Simulation summary

| crystal | case | method | result |
|---|---|---|---|
| two-atom system of uncharged Ca and Te in free space | lowest electronic state found, positive if the Te end is positive | scalar-relativistic r²SCAN | dipole moment function μ(R) at R = 0.25 Å 1.00 D; dipole moment function μ(R) at R = 0.3 Å 2.54 D; dipole moment function μ(R) at R = 0.35 Å 1.34 D; dipole moment function μ(R) at R = 0.4 Å -3.65 D; dipole moment function μ(R) at R = 0.45 Å -4.14 D; dipole moment function μ(R) at R = 0.5 Å -5.12 D |
| two-atom system of uncharged Si and Zr in free space | lowest electronic state found, positive if the Zr end is positive | scalar-relativistic r²SCAN | dipole moment function μ(R) at R = 0.5 Å 3.82 D; dipole moment function μ(R) at R = 0.6 Å 5.21 D; dipole moment function μ(R) at R = 0.7 Å 5.09 D; dipole moment function μ(R) at R = 0.8 Å 3.98 D; dipole moment function μ(R) at R = 0.9 Å 3.12 D; dipole moment function μ(R) at R = 1 Å 2.76 D |
| gaseous AsCl2(NiPr2) | - | PBE0-D3(BJ) | permanent electric dipole moment 3.83 D; HOMO energy, E_HOMO -6.92 eV; calculated E_gap (HOMO-LUMO) 5.68 eV; zero-point energy (ZPE) 519.6 kJ mol⁻¹; S°(298 K) 495 J/(mol K); harmonic wavenumber of the most intense infrared absorption 3122 1/cm |
| gaseous LuCl2 | name: lutetium dichloride | ωB97M-V without VV10//ωB97X-D3(BJ) | net dipole moment 2.52 D |
| two-atom system of uncharged Sc and In in free space | lowest electronic state found, positive if the In end is positive | scalar-relativistic r²SCAN | dipole moment function μ(R) at R = 1.3 Å -1.82 D; dipole moment function μ(R) at R = 1.4 Å -2.06 D; dipole moment function μ(R) at R = 1.5 Å -2.10 D; dipole moment function μ(R) at R = 1.6 Å -3.52 D; dipole moment function μ(R) at R = 1.8 Å -2.26 D; dipole moment function μ(R) at R = 2 Å -2.10 D |
| gaseous Mo(OAc)2 | name: bis(acetato)molybdenum | ωB97M-V without VV10//ωB97X-D3(BJ) | net dipole moment 0.00 D |
| two-atom system of uncharged Co and Tl in free space | lowest electronic state found, positive if the Tl end is positive | scalar-relativistic r²SCAN | dipole moment function μ(R) at R = 0.35 Å -3.75 D; dipole moment function μ(R) at R = 0.4 Å -1.59 D; dipole moment function μ(R) at R = 0.45 Å 1.22 D; dipole moment function μ(R) at R = 0.5 Å 2.54 D; dipole moment function μ(R) at R = 0.6 Å 3.35 D; dipole moment function μ(R) at R = 0.7 Å 3.72 D |
| gaseous Zn3(C6H12NO)3(Me)3 (C6H12NO has SMILES CC([O-])=NC(C)(C)C) | from the crystal with space group P-1, 2 formula units per primitive cell | rev-vdW-DF2 | permanent electric dipole moment (μ) 4.23 D; average Zn-N bond distance 2.026 angstrom; average Zn-O bond distance 2.184 angstrom; average Zn-C bond distance 1.954 angstrom |
| two-atom system of uncharged Y and Ru in free space | lowest electronic state found, positive if the Ru end is positive | scalar-relativistic r²SCAN | dipole moment function μ(R) at R = 0.3 Å 2.18 D; dipole moment function μ(R) at R = 0.35 Å 3.08 D; dipole moment function μ(R) at R = 0.4 Å -2.27 D; dipole moment function μ(R) at R = 0.45 Å -0.87 D; dipole moment function μ(R) at R = 0.5 Å 0.58 D; dipole moment function μ(R) at R = 0.6 Å -2.25 D |
| two-atom system of uncharged Cr and Tl in free space | lowest electronic state found, positive if the Tl end is positive | scalar-relativistic r²SCAN | dipole moment function μ(R) at R = 0.3 Å -2.41 D; dipole moment function μ(R) at R = 0.35 Å 2.53 D; dipole moment function μ(R) at R = 0.4 Å 2.90 D; dipole moment function μ(R) at R = 0.45 Å 2.64 D; dipole moment function μ(R) at R = 0.5 Å 0.31 D; dipole moment function μ(R) at R = 0.6 Å -3.23 D |
| two-atom system of uncharged V and Hf in free space | lowest electronic state found, positive if the Hf end is positive | scalar-relativistic r²SCAN | dipole moment function μ(R) at R = 0.3 Å 1.55 D; dipole moment function μ(R) at R = 0.35 Å 2.72 D; dipole moment function μ(R) at R = 0.4 Å 2.01 D; dipole moment function μ(R) at R = 0.45 Å 0.45 D; dipole moment function μ(R) at R = 0.5 Å -1.16 D; dipole moment function μ(R) at R = 0.6 Å -2.42 D |
| gaseous SiCl2(NHMe2) | - | PBE0-D3(BJ) | permanent electric dipole moment 6.05 D; HOMO energy, E_HOMO -6.31 eV; calculated E_gap (HOMO-LUMO) 5.69 eV; zero-point energy (ZPE) 261.1 kJ mol⁻¹; S°(298 K) 384 J/(mol K); harmonic wavenumber of the most intense infrared absorption 445 1/cm |
| two-atom system of uncharged Ga and Br in free space | lowest electronic state found, positive if the Br end is positive | scalar-relativistic r²SCAN | dipole moment function μ(R) at R = 0.25 Å 4.66 D; dipole moment function μ(R) at R = 0.3 Å 3.73 D; dipole moment function μ(R) at R = 0.35 Å 3.51 D; dipole moment function μ(R) at R = 0.4 Å 2.88 D; dipole moment function μ(R) at R = 0.45 Å 2.38 D; dipole moment function μ(R) at R = 0.5 Å 1.41 D |
| two-atom system of uncharged S and Cs in free space | lowest electronic state found, positive if the Cs end is positive | scalar-relativistic r²SCAN | dipole moment function μ(R) at R = 0.6 Å 1.70 D; dipole moment function μ(R) at R = 0.7 Å 1.97 D; dipole moment function μ(R) at R = 0.8 Å 3.17 D; dipole moment function μ(R) at R = 0.9 Å 2.48 D; dipole moment function μ(R) at R = 1 Å 1.31 D; dipole moment function μ(R) at R = 1.1 Å 1.01 D |
| gaseous RuF(CO)3 | name: tricarbonylfluororuthenium | ωB97M-V without VV10//ωB97X-D3(BJ) | net dipole moment 2.55 D |
| gaseous AlH2(NHMe) | name: dihydrido(methylamido)aluminium | ωB97M-V without VV10//ωB97X-D3(BJ) | net dipole moment 1.15 D |
| gaseous Ir(Me-amd)(C2H4) | name: (N,N'-dimethylacetamidinato)(ethylene)iridium | ωB97M-V without VV10//ωB97X-D3(BJ) | net dipole moment 3.19 D |
| gaseous SnH3(NH2) | - | PBE0-D3(BJ) | permanent electric dipole moment 1.04 D; HOMO energy, E_HOMO -7.26 eV; calculated E_gap (HOMO-LUMO) 6.73 eV; zero-point energy (ZPE) 118.6 kJ mol⁻¹; S°(298 K) 290 J/(mol K); harmonic wavenumber of the most intense infrared absorption 1955 1/cm |
| gaseous Ga(iBu)Cl2 | - | PBE0-D3(BJ) | permanent electric dipole moment 3.47 D; HOMO energy, E_HOMO -8.29 eV; calculated E_gap (HOMO-LUMO) 7.18 eV; zero-point energy (ZPE) 326.3 kJ mol⁻¹; S°(298 K) 424 J/(mol K); harmonic wavenumber of the most intense infrared absorption 420 1/cm |
| gaseous LaCl3 | - | PBE0-D3(BJ) | permanent electric dipole moment 1.69 D; HOMO energy, E_HOMO -8.90 eV; calculated E_gap (HOMO-LUMO) 6.33 eV; zero-point energy (ZPE) 6.7 kJ mol⁻¹; S°(298 K) 358 J/(mol K); harmonic wavenumber of the most intense infrared absorption 326 1/cm |
| gaseous HfCl2(OiPr)2 | - | PBE0-D3(BJ) | permanent electric dipole moment 4.49 D; HOMO energy, E_HOMO -8.35 eV; calculated E_gap (HOMO-LUMO) 7.84 eV; zero-point energy (ZPE) 521.0 kJ mol⁻¹; S°(298 K) 567 J/(mol K); harmonic wavenumber of the most intense infrared absorption 1228 1/cm |
| gaseous ZrBr(NMe2)3 | - | PBE0-D3(BJ) | permanent electric dipole moment 3.58 D; HOMO energy, E_HOMO -6.46 eV; calculated E_gap (HOMO-LUMO) 6.06 eV; zero-point energy (ZPE) 643.2 kJ mol⁻¹; S°(298 K) 564 J/(mol K); harmonic wavenumber of the most intense infrared absorption 2977 1/cm |
| gaseous B(SH) | name: (sulfanyl)boron | ωB97M-V without VV10//ωB97X-D3(BJ) | net dipole moment 2.05 D |
| gaseous Ir(acac)3 | acac: acetylacetonato | PBE0-D3(BJ) | permanent electric dipole moment 0.01 D; HOMO energy, E_HOMO -5.66 eV; calculated E_gap (HOMO-LUMO) 4.68 eV; zero-point energy (ZPE) 898.5 kJ mol⁻¹; S°(298 K) 684 J/(mol K); harmonic wavenumber of the most intense infrared absorption 1634 1/cm |